DFT results

- tetragonal WOBr4 in I4, calculated at 300 K: r2SCAN+rVV10 phonon frequency at 50% of cumulative κ_lat (grain size 100 nm) 70 cm⁻¹, phonon frequency at 90% of cumulative κ_lat (grain size 100 nm) 793 cm⁻¹
- rhombohedral Ni2PdTiO6 in R3, calculated at 600 K: r2SCAN+U phonon frequency at 50% of cumulative κ_lat (grain size 100 nm) 101 cm⁻¹, phonon frequency at 90% of cumulative κ_lat (grain size 100 nm) 216 cm⁻¹
- tetragonal KCoO2 in P4/nmm, calculated at 300 K: r2SCAN+U phonon frequency at 50% of cumulative κ_lat (grain size 100 nm) 92 cm⁻¹, phonon frequency at 90% of cumulative κ_lat (grain size 100 nm) 371 cm⁻¹
- Ba2ScGaSe5 in Cmc21, at 300 K: r2SCAN+rVV10 phonon frequency at 50% of cumulative κ_lat (grain size 100 nm) 47 cm⁻¹, phonon frequency at 90% of cumulative κ_lat (grain size 100 nm) 130 cm⁻¹
- cubic LiSr2(CN2)I3 in Fd-3m, calculated at 300 K: r2SCAN phonon frequency at 50% of cumulative κ_lat (grain size 100 nm) 32 cm⁻¹, phonon frequency at 90% of cumulative κ_lat (grain size 100 nm) 83 cm⁻¹
- Zr2FePdBi2 in I-42d, at 600 K: r2SCAN phonon frequency at 50% of cumulative κ_lat (grain size 100 nm) 56 cm⁻¹, phonon frequency at 90% of cumulative κ_lat (grain size 100 nm) 106 cm⁻¹
- orthorhombic Sr2YMnS5 in Cmc21, calculated at 600 K: r2SCAN phonon frequency at 50% of cumulative κ_lat (grain size 100 nm) 50 cm⁻¹, phonon frequency at 90% of cumulative κ_lat (grain size 100 nm) 141 cm⁻¹
- orthorhombic BeSeO3·H2O in P212121, calculated at 300 K: r2SCAN phonon frequency at 50% of cumulative κ_lat (grain size 100 nm) 54 cm⁻¹, phonon frequency at 90% of cumulative κ_lat (grain size 100 nm) 265 cm⁻¹
- monoclinic MnSc2Se4 in C2/m, calculated at 600 K: r2SCAN phonon frequency at 50% of cumulative κ_lat (grain size 100 nm) 64 cm⁻¹, phonon frequency at 90% of cumulative κ_lat (grain size 100 nm) 203 cm⁻¹
- trigonal AgNiGaF6 in P-31c, calculated at 600 K: r2SCAN+U phonon frequency at 50% of cumulative κ_lat (grain size 100 nm) 54 cm⁻¹, phonon frequency at 90% of cumulative κ_lat (grain size 100 nm) 230 cm⁻¹
- tetragonal SrLaMo2O8 in I-4, calculated at 300 K: r2SCAN+U phonon frequency at 50% of cumulative κ_lat (grain size 100 nm) 62 cm⁻¹, phonon frequency at 90% of cumulative κ_lat (grain size 100 nm) 201 cm⁻¹
- tetragonal BaHg2O2Cl2 in P4/mbm, calculated at 300 K: r2SCAN phonon frequency at 50% of cumulative κ_lat (grain size 100 nm) 30 cm⁻¹, phonon frequency at 90% of cumulative κ_lat (grain size 100 nm) 125 cm⁻¹